Zr4SnB2N2 (10-10) surface [P63mc] | r2SCAN | vacuum work function: 3.51 eV
TiTa4N5 (01-12) surface [R-3m] | r2SCAN | vacuum work function: 4.85 eV
BaPd (20-21) surface [P63/mmc] | r2SCAN | vacuum work function: 2.25 eV
Ni2Al3Si [I4/mmm], (001) surface, no spin | r2SCAN | vacuum work function: 4.80 eV